Simulation summary

isolated HfO$_{2}$(111) slab of 5 cation planes built from the cubic P$\bar{4}$3m phase, in-plane lattice relaxed, with areas as cut, bare, held to its symmetry; r2SCAN+rVV10 (remark: not checked against measurements; keeps its phase only while its symmetry is held); average net cation charge from Bader analysis in cation layer 1, counted from the termination with the higher vacuum level: 2.67 e; average net cation charge from Bader analysis in cation layer 2, counted from the termination with the higher vacuum level: 2.68 e; average net cation charge from Bader analysis in cation layer 3, counted from the termination with the higher vacuum level: 2.68 e; average net cation charge from Bader analysis in cation layer 4, counted from the termination with the higher vacuum level: 2.68 e; average net cation charge from Bader analysis in cation layer 5, counted from the termination with the higher vacuum level: 2.67 e
unsupported (100) nanosheet comprising 7 cationic layers of orthorhombic Pca21-Hf$_{0.5}$Zr$_{0.5}$O$_{2}$, polar axis c, Hf and Zr in alternate planes, bare; r2SCAN+rVV10 (remark: not checked against measurements); mean cation Bader charge Q$_{B}$ in cation layer 1 from the positively polarised surface: 2.59 e; mean cation Bader charge Q$_{B}$ in cation layer 2 from the positively polarised surface: 2.66 e; mean cation Bader charge Q$_{B}$ in cation layer 3 from the positively polarised surface: 2.67 e; mean cation Bader charge Q$_{B}$ in cation layer 4 from the positively polarised surface: 2.67 e; mean cation Bader charge Q$_{B}$ in cation layer 5 from the positively polarised surface: 2.67 e; mean cation Bader charge Q$_{B}$ in cation layer 6 from the positively polarised surface: 2.66 e
unsupported (111) nanosheet comprising 5 cationic layers of orthorhombic Pca21-ZrO$_{2}$, polar axis c, bare; r2SCAN+rVV10 (remark: not checked against measurements); mean cation Bader charge Q$_{B}$ in cation layer 1 from the positively polarised surface: 2.64 e; mean cation Bader charge Q$_{B}$ in cation layer 2 from the positively polarised surface: 2.68 e; mean cation Bader charge Q$_{B}$ in cation layer 3 from the positively polarised surface: 2.68 e; mean cation Bader charge Q$_{B}$ in cation layer 4 from the positively polarised surface: 2.69 e; mean cation Bader charge Q$_{B}$ in cation layer 5 from the positively polarised surface: 2.65 e